At the PBEsol level, InGaCdO₄ (R3m, #160) (remark: doubtful) shows a static dielectric constant of 11.9. According to PBEsol, Ge₂N₂O (Imm2, #44) (+2% biaxial strain in the (100) plane) has a static dielectric constant of 8.0. According to PBEsol, Sr₂Te₃ (P-1, #2) (remark: doubtful) has a static dielectric constant of 29.6. According to PBEsol, LuHOSe (P2₁/m, #11) has a static dielectric constant of 14.0. At the LDA level, RbLiHgTe2 (I-4m2) (remark: doubtful) shows a static dielectric constant of 14.5. At the PBEsol level, GaAl5As6 (Pmm2) (+2.4% biaxial strain in the (001) plane) (remark: doubtful) shows a static dielectric constant of 12.6. According to PBEsol, Mg₃In₂O₆ (R3m, #160) has a static dielectric constant of 11.5. At the PBEsol level, NaCaIrH₆ (P4₂/mmc, #131) shows a static dielectric constant of 8.7.